Simulation summary

- monoclinic FeCo4Pd3Pt3Cu (Pm): r2SCAN+rVV10 (remark: doubtful: it includes the strain energy of another functional's geometry) energy of mixing from FeCo4Pt6Cu and FeCo4Pd6Cu in the Pmm2 structure -9.563 meV/atom
- monoclinic FeCo4PdPt5Cu (Pm): r2SCAN+rVV10 (remark: doubtful: it includes the strain energy of another functional's geometry) energy of mixing from FeCo4Pt6Cu and FeCo4Pd6Cu in the Pmm2 structure -4.490 meV/atom